Calculated properties

With r2SCAN+SOC, we obtain for a V_La[0] center (14-fold site) in La5Ag2Zn (I4/mcm, No. 140) (32 atoms per supercell) a DOS near EF (about ±0.4 eV) of 1.104 states/eV per atom.
Calculations on a V_La[0] center in LaPt2ZnSi (P4/nmm, No. 129) (30 atoms per supercell) with DFT-r2SCAN yield a DOS near EF (about ±0.4 eV) of 0.579 states/eV per atom.
With TM, we obtain for MoNiAu2 (P4mm) (remark: doubtful: the cell's symmetry or starting geometry may have kept it from a lower structure) a DOS near EF (about ±0.4 eV) of 0.699 states/eV per atom.
Calculations on a H_i[0] center in YB (Cmcm, No. 63) (36 atoms per supercell) with DFT (LDA) yield a DOS near EF (about ±0.4 eV) of 0.661 states/eV per atom.